Calculated properties

compound; symmetry; system; method; remark; result
Mn5Ga; Cmmm, #65; +0.5% equibiaxial strain in (001); DFT-PBEsol; -; "N(E) within ~0.2 eV of EF 0.988 states/eV per atom; electron spin polarization in an energy window around EF 37.05 %; maximum local spin moment 2.661 μ_B; total energy per atom referenced to zero strain 0.647 meV atom⁻¹; half-trace of the in-plane stress tensor (compression negative) 1.834 GPa"
In7Sn2; P-31m, #162; -; DFT (r2SCAN); -; N(E) within ~0.2 eV of EF 0.535 states/eV per atom
Sc4PdCu2Ga; R-3m; +1% biaxial strain in the (11-20) plane; LDA (VWN); -; N(E) within ~0.2 eV of EF 0.778 states/eV per atom
Ga5N4P; I-4m2, #119; at the lattice parameters of Al5N4P; DFT-PBEsol; -; N(E) within ~0.2 eV of EF 0.045 states/eV per atom
Sn2TiSe3Te3; Cm, #8; -; hybrid DFT (HSE06); -; N(E) within ~0.2 eV of EF 0.177 states/eV per atom
Y2Co5P2; P4/mmm, #123; +3% biaxial (001) strain at constant perpendicular cell length; hybrid DFT (HSE06); -; "N(E) within ~0.2 eV of EF 0.203 states/eV per atom; electron spin polarization in an energy window around EF 8.08 %; maximum local spin moment 1.913 μ_B"
MoNi5; P-62m, #189; pressurized to 15 GPa; DFT-PBEsol; -; N(E) within ~0.2 eV of EF 1.072 states/eV per atom
Sr2Cu3O5; Cmmm, #65; -0.8% [100] uniaxial strain; DFT-PBEsol; -; "N(E) within ~0.2 eV of EF 0.313 states/eV per atom; total energy per atom referenced to zero strain 0.531 meV atom⁻¹; longitudinal stress in uniaxial tension (+) or compression (−) -1.559 GPa"
infinite-layer YNiO2; P4/mmm; -; DFT (LDA); -; "N(E) within ~0.2 eV of EF 0.317 states/eV per atom; average vF 5.049 10⁵ m/s"
Ta2MoO6; P-31m, #162; -; revTPSS; -; "N(E) within ~0.2 eV of EF 0.463 states/eV per atom; electron spin polarization in an energy window around EF -21.76 %; maximum local spin moment 2.276 μ_B"
Mo2Cr3; I4/mmm, #139; -; MS-B86bl; -; N(E) within ~0.2 eV of EF 0.697 states/eV per atom
YPt4Ag; F-43m, #216; at the lattice parameters of CaPt4Ag; HISS; -; N(E) within ~0.2 eV of EF 0.456 states/eV per atom
Co3Ni4; I4/mmm; +1.6% uniaxial strain along [001]; DFT-PBEsol; -; "N(E) within ~0.2 eV of EF 1.092 states/eV per atom; electron spin polarization in an energy window around EF -71.57 %; maximum local spin moment 1.666 μ_B; total energy per atom referenced to zero strain 1.559 meV atom⁻¹; longitudinal stress in uniaxial tension (+) or compression (−) 3.365 GPa"
Ru2NiGe2; I4mm; -; v2-sregTM; doubtful: the average over energy may be far from the value at the Fermi level itself, and can even change the other way; N(E) within ~0.2 eV of EF 0.876 states/eV per atom
LaFe2Ga; P63/mmc, #194; -; WC; -; "N(E) within ~0.2 eV of EF 1.016 states/eV per atom; electron spin polarization in an energy window around EF -35.37 %; maximum local spin moment 2.010 μ_B"
RhCo7; P-6m2, #187; -1.2% equibiaxial strain in (11-20); DFT-PBEsol; -; "N(E) within ~0.2 eV of EF 0.978 states/eV per atom; electron spin polarization in an energy window around EF -33.24 %; maximum local spin moment 1.738 μ_B; total energy per atom referenced to zero strain 4.277 meV atom⁻¹; half-trace of the in-plane stress tensor (compression negative) -5.260 GPa"
V3PtB4; Pmmm, #47; +1.5% equibiaxial strain in (001); SOGGA; -; N(E) within ~0.2 eV of EF 0.771 states/eV per atom
AuSi4P2; C2/m, #12; -; SG4; -; N(E) within ~0.2 eV of EF 0.292 states/eV per atom
CoIn6; P4/mmm, #123; +2% [100] uniaxial strain; DFT (r2SCAN); -; "N(E) within ~0.2 eV of EF 0.595 states/eV per atom; total energy per atom referenced to zero strain 2.122 meV atom⁻¹; longitudinal stress in uniaxial tension (+) or compression (−) 1.288 GPa"
Sc3Ir2Zn; P4/mmm; on the lattice of Sc3Co2Zn; hybrid DFT (HSE06); -; N(E) within ~0.2 eV of EF 0.185 states/eV per atom
Ru2PtNiAl4; P4mm, #99; -; LAK; -; N(E) within ~0.2 eV of EF 0.355 states/eV per atom
Ta2Se3; P21/m, #11; +0.5% [100] uniaxial strain; optB88-vdW; -; N(E) within ~0.2 eV of EF 0.434 states/eV per atom
TaPd2Cu; P4/mmm, #123; at the lattice parameters of TaAu2Cu; DFT (LDA); -; "N(E) within ~0.2 eV of EF 0.617 states/eV per atom; average vF 4.409 10⁵ m/s"
FeZr2Ga2; P4/mbm, #127; -; rSCAN; -; "N(E) within ~0.2 eV of EF 0.632 states/eV per atom; electron spin polarization in an energy window around EF -14.78 %; maximum local spin moment 2.713 μ_B"